DFT results

ferrocene (C₁₀H₁₀Fe) in P2₁/c, at 4 GPa by mBEEF -> average electron effective mass 3.00 m_0
Au₂ZnGeS₄ in Pmn2₁ by SCAN -> average electron effective mass 0.41 m_0
C₂₂H₁₂S₄ in P1̄, at 1 GPa by LDA (remark: doubtful) -> average electron effective mass 3.50 m_0
ScHOSe in Cmc2₁ by HSE06+D3 (remark: doubtful) -> average electron effective mass 1.83 m_0